| Crystal | Space group | Case | Functional | Remark | Result |
|---|---|---|---|---|---|
| YBiTeO6 | P-31c, #163 | n-type carriers | HSE06 + SOC | - | S at carrier concentration 1e+18 cm⁻³ and T = 900 K -699 μV/K; S at carrier concentration 1e+19 cm⁻³ and T = 900 K -501 μV/K; S at carrier concentration 1e+20 cm⁻³ and T = 900 K -309 μV/K; S at carrier concentration 1e+21 cm⁻³ and T = 900 K -133 μV/K |
| YP3O9 | Cc, #9 | holes in the valence band | r2SCAN + SOC | The holes are so heavy that they may hop rather than move in bands, which the calculation assumes | S at carrier concentration 1e+18 cm⁻³ and T = 900 K 808 μV/K; S at carrier concentration 1e+19 cm⁻³ and T = 900 K 610 μV/K; S at carrier concentration 1e+20 cm⁻³ and T = 900 K 411 μV/K; S at carrier concentration 1e+21 cm⁻³ and T = 900 K 210 μV/K |
| Rb4SnO4 | P-1, #2 | n-type carriers | HSE06 + SOC | - | S at carrier concentration 1e+18 cm⁻³ and T = 900 K -524 μV/K; S at carrier concentration 1e+19 cm⁻³ and T = 900 K -328 μV/K; S at carrier concentration 1e+20 cm⁻³ and T = 900 K -148 μV/K |
| RbLuS2 | R-3m | electrons | HSE06 + SOC | - | S at carrier concentration 1e+18 cm⁻³ and T = 900 K -666 μV/K; S at carrier concentration 1e+19 cm⁻³ and T = 900 K -468 μV/K; S at carrier concentration 1e+20 cm⁻³ and T = 900 K -273 μV/K; S at carrier concentration 1e+21 cm⁻³ and T = 900 K -108 μV/K |
| Ca6ZrO8 | Fm-3m | holes | r2SCAN + SOC | The holes are so heavy that they may hop rather than move in bands, which the calculation assumes | S at carrier concentration 1e+18 cm⁻³ and T = 900 K 887 μV/K; S at carrier concentration 1e+19 cm⁻³ and T = 900 K 689 μV/K; S at carrier concentration 1e+20 cm⁻³ and T = 900 K 490 μV/K; S at carrier concentration 1e+21 cm⁻³ and T = 900 K 292 μV/K |
| SrMg2WN4 | Pmn21, #31 | holes in the valence band | r2SCAN + SOC | - | S at carrier concentration 1e+18 cm⁻³ and T = 900 K 827 μV/K; S at carrier concentration 1e+19 cm⁻³ and T = 900 K 629 μV/K; S at carrier concentration 1e+20 cm⁻³ and T = 900 K 431 μV/K; S at carrier concentration 1e+21 cm⁻³ and T = 900 K 235 μV/K |
| ordered In0.5Al0.5Sb | R3m, #160 | holes in the valence band | HSE06 + SOC | - | S at carrier concentration 1e+18 cm⁻³ and T = 900 K 531 μV/K; S at carrier concentration 1e+19 cm⁻³ and T = 900 K 355 μV/K; S at carrier concentration 1e+20 cm⁻³ and T = 900 K 188 μV/K |
| double perovskite Ba2ScNbO6 | - | n-type carriers | r2SCAN + SOC | - | S at carrier concentration 1e+18 cm⁻³ and T = 900 K -768 μV/K; S at carrier concentration 1e+19 cm⁻³ and T = 900 K -570 μV/K; S at carrier concentration 1e+20 cm⁻³ and T = 900 K -372 μV/K; S at carrier concentration 1e+21 cm⁻³ and T = 900 K -179 μV/K |